Simulation summary

At the DFT (r2SCAN) level, LaIr3B2 in #191 (remark: metallic, and in good metals electrons carry most of the heat) shows an electronic thermal conductivity by Wiedemann Franz at 300 K of 14 W/(m K), a bulk over shear modulus of 2.15, a longitudinal sound speed of 5.22 km/s, a transverse sound speed of 2.80 km/s, a mean sound speed of 3.12 km/s, a Debye temperature of 387 K and a minimum lattice thermal conductivity of 1.0 W/(m K).
According to r2SCAN+rVV10, Sr2TeSe in #160 has a nearest neighbours (Sr–Se) of 3.14 Å and a nearest neighbours (Sr–Te) of 3.30 Å.
According to DFT (r2SCAN), AgCo4Se8 in F-43m has a mean Bader charge (Ag) of 0.31 e, a mean Bader charge (Co) of 0.55 e and a mean Bader charge (Se) of -0.31 e.
At the DFT (r2SCAN) level, La2YCu2Al7 in #166 shows a unscreened plasma energy of free electrons of 3.58 eV, a least unscreened plasma energy over polarisations of 3.15 eV, a lowest plasmon of 13.61 eV, a plasmonic quality −ε1/ε2 at 633 nm of 0.06, a sunlight absorbed by an opaque piece of 37 % and a daylight through a 10 nm film of 14 %.
Measurements on TbB6 (Pm-3m) find a C11 of 506 GPa (single crystal, 200 K, ultrasonic), a C12 of 55 GPa (single crystal, 200 K, ultrasonic) and a C44 of 39 GPa (single crystal, 200 K, ultrasonic). At the DFT (r2SCAN) level, TbB6 in #221 shows an elastic constant (C11) of 487 GPa, an elastic constant (C12) of 29.6 GPa and an elastic constant (C44) of 44.5 GPa.
At the DFT (r2SCAN) level, Ni7Al12 in P-1 shows a formation energy of -0.54 eV per atom.
At the DFT (r2SCAN) level, Ag4Au5In in #123 shows a states at the Fermi level of 0.32 per eV per atom.
At the DFT (r2SCAN) level, Y2Pt3CuSn4 in #115 shows a field gradient Vzz (Y) of 3.11 ×10²¹ V/m², a field gradient's asymmetry (Y) of 0.20, a field gradient Vzz (Cu) of -0.26 ×10²¹ V/m², a field gradient's asymmetry (Cu) of 0.00, a quadrupole coupling size (Cu) of 1.38 MHz and a highest NQR line (Cu) of 0.690 MHz.
According to r2SCAN+rVV10, SrCaSn2S4 in P2/m has a formation energy of -1.40 eV per atom.
At the r2SCAN+U level, Mg4W2O9 in C2/c shows an effective density of valence states at 300 K of 2.8e+20 per cm³, a distance to the next valence band of its spin of 0.00 eV and a distance to the valence top of the other spin of 2.67 eV.
According to r2SCAN+U, CaUO3 in Pmma has a volume of 15.7 Å³ per atom.
According to hybrid DFT (HSE06), Na2MoBr6 in R-3 has a sizes of the largest moments within atomic spheres (Mo) of 1.54 μB.